Calculated properties

- MoSnS3Se (Pm): r2SCAN+rVV10 average volume per atom 22.0 A^3/atom
- tetragonal FeNiSnZn (P4mm): DFT (PBE) density of electronic states g(E) within roughly 0.2 eV on either side of the Fermi level 0.758 states/eV per atom, average band velocity magnitude at EF 2.914 10⁵ m/s, spin polarization near EF -51.72 %, largest atomic spin magnetic moment 2.510 Bohr magnetons